1. As2Se3 (space group Pnma), Se vacancy, site 4c at 0.21 0.25 0.31: HSE (remark: further charges may be stable; The perfect crystal gains by a distortion that a defect or a carrier set off in another calculation, so it is probably unstable at 0 K, and these numbers are for the undistorted form; From another starting structure this defect rearranged the whole cell, so a lower form exists, its energies are upper limits, and its levels may be wrong) charge-state transition level (2+/0) referenced to the VBM 0.95 eV, charge-state transition level (2+/0) under the CBM 0.33 eV
2. beta-TeO2, Te self-interstitial: HSE (remark: further charges may be stable) charge-state transition level (4+/2+) referenced to the VBM 1.04 eV, charge-state transition level (4+/2+) under the CBM 2.25 eV, charge-state transition level (2+/0) referenced to the VBM 2.14 eV, charge-state transition level (2+/0) under the CBM 1.15 eV
3. Be2RbP3O10 (space group C2/c), H interstitial: DD-RSH-CAM charge-state transition level (+/−) referenced to the VBM 6.39 eV, charge-state transition level (+/−) under the CBM 4.42 eV
4. C-type Sc2O3, pair made of a H interstitial and a substitutional F impurity at the O site: HSE charge-state transition level (2+/0) referenced to the VBM 3.49 eV, charge-state transition level (2+/0) under the CBM 2.20 eV, charge-state transition level (0/−) referenced to the VBM 5.53 eV, charge-state transition level (0/−) under the CBM 0.17 eV, charge-state transition level (−/2−) referenced to the VBM 5.60 eV, charge-state transition level (−/2−) under the CBM 0.10 eV
5. Tb2S3 (space group Pnma), substitutional F impurity at the S site, site 4c at 0.27 0.25 0.2: DD-RSH-CAM (remark: 4f levels left out) charge-state transition level (+/0) referenced to the VBM 1.47 eV, charge-state transition level (+/0) under the CBM 0.02 eV
6. tetragonal ZrO2, Ti interstitial: r2SCAN with HSE06 band edges (remark: further charges may be stable) charge-state transition level (4+/2+) referenced to the VBM 3.40 eV, charge-state transition level (4+/2+) under the CBM 2.30 eV, charge-state transition level (2+/+) referenced to the VBM 4.04 eV, charge-state transition level (2+/+) under the CBM 1.67 eV, charge-state transition level (+/0) referenced to the VBM 4.22 eV, charge-state transition level (+/0) under the CBM 1.48 eV
7. 3C-SiC (space group F-43m), B on C's site: HSE (remark: further charges may be stable) charge-state transition level (+/0) referenced to the VBM 0.22 eV, charge-state transition level (+/0) under the CBM 2.01 eV, charge-state transition level (0/−) referenced to the VBM 0.72 eV, charge-state transition level (0/−) under the CBM 1.51 eV; vs measured: SiC (3C, F-43m): defect level above the valence band 0.3 eV (for B, acceptor, shallow level), defect level above the valence band 350 meV, or 0.35 eV (for B, shallow acceptor)
8. Au3K3Sb2 (space group R-3m), substitutional Sr impurity at the Au site: HSE (remark: further charges may be stable) charge-state transition level (+/0) referenced to the VBM 1.38 eV, charge-state transition level (+/0) under the CBM 0.01 eV
9. diamond cubic Si (space group Fd-3m), Bi on Si's site next to interstitial N: r²SCAN charge-state transition level (2+/+) referenced to the VBM -0.09 eV, charge-state transition level (+/0) referenced to the VBM 0.14 eV
10. sulvanite-type TaCu3Te4, substitutional I impurity at the Te site: HSE (remark: further charges may be stable) charge-state transition level (+/0) referenced to the VBM 1.21 eV, charge-state transition level (+/0) under the CBM 0.51 eV
11. AgZnVO4 (space group I-4), Zn vacancy: HSE (remark: further charges may be stable) charge-state transition level (0/−) referenced to the VBM 0.63 eV, charge-state transition level (0/−) under the CBM 3.14 eV, charge-state transition level (−/2−) referenced to the VBM 1.56 eV, charge-state transition level (−/2−) under the CBM 2.20 eV
12. Sb8Se3S9 (space group P-1), F on Se's site, site 2i at 0.27 0.3 0.29: HSE charge-state transition level (+/−) referenced to the VBM 1.30 eV, charge-state transition level (+/−) under the CBM 0.38 eV